{"formula": "ScMnCo4", "sg": "F-43m", "case": "at the lattice parameters of YMnCo4", "xc": "OFR2", "calculated band gap [eV]": 0.0}